formula	symmetry	functional	remark	calculated energy gap [eV]
neodymium orthotantalate (NdTaO4)	P21/c, #14	HSE06	4f levels left out	6.28
Cs5LiY6Se12	P321, #150	HSE06	-	2.70